Calculations on a neutral vacant aluminum site (site 3 of 5) in Ba2MgAl7 (P-4m2) (30-atom cell) with r2SCAN+SOC yield a D(E) averaged from about 0.4 eV below to about 0.4 eV above E_F of 0.291 states/eV per atom. With HSE06+D3(BJ), we obtain for a neutral vacant sulfur site (site 6 of 10) in TaMo4S10 (Cm) (30-atom cell) a D(E) averaged from about 0.4 eV below to about 0.4 eV above E_F of 0.185 states/eV per atom. Calculations on Pt8In (I4/mmm) with hybrid DFT (HSE06) yield a D(E) averaged from about 0.4 eV below to about 0.4 eV above E_F of 0.731 states/eV per atom. With vdW-DF3-opt1, we obtain for substitutional silicon on the germanium site in Hf4GeC2Bi (P-6m2) (1 in 4) a D(E) averaged from about 0.4 eV below to about 0.4 eV above E_F of 0.425 states/eV per atom.